First-principles data

[optB88-vdW] Na2PdC2 (sodium palladium carbide) (#164), pressurized to 2.5 GPa (remark: doubtful): harmonic average of the effective mass of holes over crystal directions = 0.782 m_e
[LAK] Tl2Ge2Br3I3 (#8): harmonic average of the effective mass of holes over crystal directions = 0.053 m_e
[mBJ] Zn2SeTe (#156): harmonic average of the effective mass of holes over crystal directions = 0.380 m_e
[r2SCAN] GeSi7 (#25), +4.5% [100]/[010] shear strain: harmonic average of the effective mass of holes over crystal directions = 0.195 m_e, elastic strain energy = 6.731 meV/atom, shearing stress = 2.345 GPa
[rev-vdW-DF2] In2SeS (P-6m2): harmonic average of the effective mass of holes over crystal directions = 0.145 m_e
[PBE+D3] GeSi3O8 (#12): harmonic average of the effective mass of holes over crystal directions = 1.282 m_e
[WC] K5AuO2I2 (Pbam), at 2 GPa (remark: doubtful: the result may have an error that comes from the set-up or the analysis): harmonic average of the effective mass of holes over crystal directions = 5.532 m_e
[PBE+D3] RbPbI2Br (#123): harmonic average of the effective mass of holes over crystal directions = 0.106 m_e
[PBE] K6ZnTe4 (potassium zinc telluride) (#186): harmonic average of the effective mass of holes over crystal directions = 0.804 m_e
[PBEsol] Sc4InAl3N8 (C2/m), +1% uniaxial strain along [100]: harmonic average of the effective mass of holes over crystal directions = 0.441 m_e
[PBEsol] Sr2HfSnO6 (P4/mcc) (remark: doubtful): harmonic average of the effective mass of holes over crystal directions = 2.286 m_e
[MS2] Bi5SbSeTe8, nanosheet, biaxial strain ε∥ = +2%: harmonic average of the effective mass of holes over crystal directions = 0.625 m_e, elastic strain energy = 5.657 meV/atom, mean in-plane stress (σxx + σyy)/2 (negative in compression) = 1.382 N/m
[PBEsol] YLuSe2F2 (R-3m): harmonic average of the effective mass of holes over crystal directions = 0.408 m_e
[PBE] La2YLuO6 (lanthanum yttrium lutetium oxide) (#6), ε_[010] = -1.2%, uniaxial (remark: doubtful): harmonic average of the effective mass of holes over crystal directions = 2.371 m_e
[PBE] YScAlN3 (yttrium scandium aluminum nitride) (#156): harmonic average of the effective mass of holes over crystal directions = 0.427 m_e, Hill-averaged shear modulus GH = 117.6 GPa, aggregate Young's modulus Y (VRH) = 292.4 GPa, second-order elastic constant C11 = 353.3 GPa, second-order elastic constant C12 = 119.5 GPa
[GLLB-SC] WMo3S8 (tungsten molybdenum sulfide), nanosheet, uniaxial ε = +1.5% along the shortest lattice translation: harmonic average of the effective mass of holes over crystal directions = 2.099 m_e
[revPBE] InGaAlN3 (indium gallium aluminum nitride) (#8), (010) biaxial strain, ε∥ = +2.4%, ε⊥ = 0: harmonic average of the effective mass of holes over crystal directions = 0.412 m_e
[PBEsol] InGaS3 (indium gallium sulfide) (#155), under biaxial strain of -0.8% in the (0001) plane: harmonic average of the effective mass of holes over crystal directions = 0.609 m_e, elastic strain energy = 1.454 meV/atom, avg. in-plane stress (+ = tension) = -1.400 GPa
[WC] wurtzite boron phosphide (#186): harmonic average of the effective mass of holes over crystal directions = 0.363 m_e
[PW91] TaNbV2O10 (tantalum niobium vanadium oxide) (#38), under biaxial strain of +3% in the (001) plane (remark: doubtful): harmonic average of the effective mass of holes over crystal directions = 2.544 m_e
[LAK] SnGeO4 (#30) (remark: doubtful): harmonic average of the effective mass of holes over crystal directions = 2.372 m_e
[r2SCAN] glaserite-type K3NaSe2O8 (#164), ε_[1-100] = +3%, uniaxial (remark: doubtful: two programs disagree under PBEsol): harmonic average of the effective mass of holes over crystal directions = 4.736 m_e
[rev-vdW-DF2] W3MoTe8 (tungsten molybdenum telluride) (#25), under biaxial strain of +1.5% in the (010) plane: harmonic average of the effective mass of holes over crystal directions = 1.237 m_e, elastic strain energy = 5.184 meV/atom, avg. in-plane stress (+ = tension) = 2.175 GPa
[SCAN] Sr2ZrPbO6 (strontium zirconium lead oxide) (#25) (remark: doubtful): harmonic average of the effective mass of holes over crystal directions = 1.980 m_e
[PBE] HfSnGe2O8 (I-4) (remark: doubtful): harmonic average of the effective mass of holes over crystal directions = 4.659 m_e
[optB88-vdW] AlBN2 (Pmmn) (remark: doubtful): harmonic average of the effective mass of holes over crystal directions = 1.067 m_e
[PBE] PbZnSSe (P3m1): harmonic average of the effective mass of holes over crystal directions = 0.615 m_e
[PBE] Ba2MgB6O12 (#148), pressurized to 1.5 GPa: harmonic average of the effective mass of holes over crystal directions = 2.901 m_e
[MS2] WMoO6 (tungsten molybdenum oxide) (#129) (remark: doubtful: the gap is so narrow that the bands may be inverted): harmonic average of the effective mass of holes over crystal directions = 1.538 m_e
[PBEsol] Mg3ZnO4 (magnesium zinc oxide) (#156), under biaxial strain of +1.5% in the (11-20) plane: harmonic average of the effective mass of holes over crystal directions = 1.006 m_e, elastic strain energy = 2.667 meV/atom, avg. in-plane stress (+ = tension) = 2.574 GPa
[PBE] LaYGeI2, nanosheet (remark: doubtful: the gap is so narrow that the bands may be inverted): harmonic average of the effective mass of holes over crystal directions = 0.478 m_e
[r2SCAN] YScIn4N6 (Cm) (remark: doubtful): harmonic average of the effective mass of holes over crystal directions = 3.619 m_e